Calculated properties

compound; case; method; QTAIM (Bader) charge of the reacting O atom at the transition state [e]; QTAIM (Bader) charge of the reacting Cl atom at the transition state [e]
α-cristobalite SiO2(101) with 4.9 single silanols per nm²; "reaction O-SiMe3* + SiH2Cl2 → O-SiH2Cl* + SiMe3Cl (inhibitor's displacement; following O-H* + SiMe3(NMe2) → O-SiMe3* + HNMe2; the grafted Si is bonded to one O of the surface), 1.63 nm² cell"; r2SCAN+rVV10; -1.66; -0.74